compound & functional & remark & log10 k$_{uni}$ (s⁻¹) in the high-pressure limit at 200 °C & log10 k$_{uni}$ (s⁻¹) in the high-pressure limit at 300 °C & log10 k$_{uni}$ (s⁻¹) in the high-pressure limit at 400 °C \\
\hline
gas-phase reaction AlMe2(vinyl) → AlHMe2 + C2H2 & transition-state theory on CCSD(T)//PBE0-D3(BJ) & not checked against measurements & -9.1 & -5.2 & -2.4 \\
gas-phase reaction ZnH(vinyl) → Zn + C2H4 & transition-state theory on ωB97M-V//PBE0-D3(BJ) & not checked against measurements; spin-contaminated & -22.8 & -16.4 & -11.9 \\
gas-phase reaction InH2(NH2) → InH + NH3 & transition-state theory on ωB97M-V//PBE0-D3(BJ) & not checked against measurements & -11.1 & -6.8 & -3.8 \\
gas-phase reaction V(NtBu)(OiPr)3 → V(NtBu)H(OiPr)2 + Me2CO & transition-state theory on ωB97M(2)//PBE0-D3(BJ) & not checked against measurements; the saddle lies below the separated products & -5.7 & -2.3 & 0.2 \\
the gas-phase reaction V(NEtMe)4 → VH(NEtMe)3 + MeN=CHMe & transition-state theory on PBE0-D3(BJ) & not checked against measurements & -10.4 & -6.3 & -3.4 \\
the gas-phase reaction SiF3(NHMe) → SiHF3 + HN=CH2 & transition-state theory on ωB97M-V//PBE0-D3(BJ) & not checked against measurements & -25.2 & -18.5 & -13.9 \\
gas-phase reaction Hf(NEt2)(OMe)3 → Hf(NHEt)(OMe)3 + C2H4 & transition-state theory on ωB97M-V//PBE0-D3(BJ) & not checked against measurements & -17.5 & -12.1 & -8.3 \\
gas-phase reaction Hf(MeCp)Et3 → Hf(MeCp)HEt2 + C2H4 & transition-state theory on PBE0-D3(BJ)//ωB97M-V & not checked against measurements; the saddle lies below the separated products & -1.4 & 1.0 & 2.7 \\
gas-phase reaction Pt(MeCp)HMe2 → Pt(MeCp)Me + CH4 & transition-state theory on PBE0-D3(BJ) & not checked against measurements; the saddle lies below the separated products; a ground state's spin is unsure & 5.5 & 6.9 & 7.9 \\
the gas-phase reaction Si(OMe)3(OtBu) → Si(OH)(OMe)3 + Me2C=CH2 & transition-state theory on r2SCAN-D4//PBE0-D3(BJ) & not checked against measurements & -9.0 & -4.9 & -2.1 \\
gas-phase reaction SeH(nPr) → SeH2 + propene & transition-state theory on CCSD(T)//PBE0-D3(BJ) & not checked against measurements & -16.1 & -10.8 & -7.1 \\
gas-phase reaction ZnCl(OEt) → ZnCl(OH) + C2H4 & transition-state theory on ωB97M-V//PBE0-D3(BJ) & not checked against measurements & -14.8 & -9.8 & -6.4 \\
gas-phase reaction Zr(iBu)Cl3 → ZrHCl3 + Me2C=CH2 & transition-state theory on PBE0-D3(BJ) & not checked against measurements; the saddle lies below the separated products & 1.8 & 3.8 & 5.2 \\
gas-phase reaction AlH2(SH) → AlH + H2S & transition-state theory on ωB97M(2)//PBE0-D3(BJ) & not checked against measurements & -18.6 & -13.0 & -9.0 \\
gas-phase reaction Zn(NEtMe)2 → Zn(NHMe)(NEtMe) + C2H4 & transition-state theory on r2SCAN-D4//PBE0-D3(BJ) & not checked against measurements & -14.6 & -9.7 & -6.2 \\
gas-phase reaction Zr(NMe2)3(OMe) → ZrH(NMe2)3 + HCHO & transition-state theory on CCSD(T)//PBE0-D3(BJ) & not checked against measurements; the saddle lies below the separated products & -13.5 & -8.8 & -5.5 \\
gas-phase reaction As(nPr)3 → AsH(nPr)2 + propene & transition-state theory on PBE0-D3(BJ) & not checked against measurements & -15.0 & -9.9 & -6.3 \\
the gas-phase reaction InMe2(nPr) → InHMe2 + propene & transition-state theory on ωB97M-V//PBE0-D3(BJ) & not checked against measurements & -3.6 & -0.7 & 1.3 \\
gas-phase reaction SiH3(NHiPr) → SiH2 + iPrNH2 & transition-state theory on r2SCAN-D4//PBE0-D3(BJ) & not checked against measurements; the saddle lies below the separated products & -16.7 & -11.4 & -7.8 \\
gas-phase reaction GeH3Me → GeH2 + CH4 & transition-state theory on PBE0-D3(BJ) & not checked against measurements & -13.1 & -8.4 & -5.0 \\
gas-phase reaction HfCl3(StBu) → HfCl3(SH) + Me2C=CH2 & transition-state theory on ωB97M(2)//PBE0-D3(BJ) & not checked against measurements & -4.9 & -1.5 & 0.8 \\
gas-phase reaction BiH2Br → BiH + HBr & transition-state theory on ωB97M(2)//ωB97M-V & not checked against measurements; the products need a change of spin & -1.8 & 0.9 & 2.8 \\
the gas-phase reaction In(NHMe)3 → InH(NHMe)2 + HN=CH2 & transition-state theory on ωB97M(2)//PBE0-D3(BJ) & not checked against measurements & -6.1 & -2.7 & -0.3 \\
gas-phase reaction Si(iPr)(NMe2)3 → SiH(NMe2)3 + propene & transition-state theory on CCSD(T)//PBE0-D3(BJ) & not checked against measurements & -27.0 & -20.1 & -15.2 \\
gas-phase reaction SnH3(iBu) → SnH2 + isobutane & transition-state theory on CCSD(T)//PBE0-D3(BJ) & not checked against measurements & -10.6 & -6.4 & -3.5 \\
gas-phase reaction NbH(NMe2)4 → Nb(NMe2)3 + HNMe2 & transition-state theory on PBE0-D3(BJ) & not checked against measurements; the saddle lies below the separated products; the products need a change of spin & -3.3 & -0.5 & 1.5 \\
the gas-phase reaction SiH2(NMe2)2 → SiH(NMe2) + HNMe2 & transition-state theory on r2SCAN-D4//PBE0-D3(BJ) & not checked against measurements & -15.9 & -10.7 & -7.1 \\
the gas-phase reaction Si(NHEt)(NMe2)3 → Si(NH2)(NMe2)3 + C2H4 & transition-state theory on ωB97M(2)//PBE0-D3(BJ) & not checked against measurements & -19.1 & -13.4 & -9.4 \\
gas-phase reaction Ga(OEt)3 → Ga(OH)(OEt)2 + C2H4 & transition-state theory on ωB97M-V//PBE0-D3(BJ) & not checked against measurements & -14.6 & -9.5 & -6.0 \\
gas-phase reaction PH2Me → PH + CH4 & transition-state theory on ωB97M-V//PBE0-D3(BJ) & not checked against measurements; the program warned about an electronic state; the products need a change of spin & -14.6 & -9.6 & -6.1 \\
gas-phase reaction Ti(OEt)4 → TiH(OEt)3 + MeCHO & transition-state theory on CCSD(T)//PBE0-D3(BJ) & not checked against measurements; the saddle lies below the separated products & -10.2 & -6.0 & -3.1 \\
gas-phase reaction Se(iPr)2 → SeH(iPr) + propene & transition-state theory on ωB97M-V//PBE0-D3(BJ) & not checked against measurements & -14.0 & -9.0 & -5.5 \\